r²SCAN+rVV10 run on Tl3Ce3PaS8 (space group R-3m) finished: electron effective mass = 12.00 m_0